RuNiNb2 (Pmmm, No. 47), (3,3) superlattice
functional: LDA
remark: doubtful: it includes the strain energy of another functional's geometry
formation energy: -0.14 eV/atom

GaInAs2 (P3m1, No. 156), (1,1) superlattice
functional: r2SCAN
cell volume per atom: 25.6 Å³ per atom

PtCo3 (I4/mmm, No. 139)
functional: PBEsol
a: 3.610 Å
c: 7.176 Å
mass density: 13.21 g/cm3
average nearest-neighbor distance: 2.545 Å
average distance from Co to its 12 nearest neighbors: 2.547 Å

ZrTaV4 (F-43m), 1 + 1 superlattice
functional: PET-MAD-S 1.6 (machine-learned potential)
cell volume per atom: 15.8 Å³ per atom